DFT results

Compound; Space group; Functional; Average volume per atom [A^3/atom]
Ho2MgTiO6; P2_1/m, no. 11; r2SCAN meta-GGA; 11.2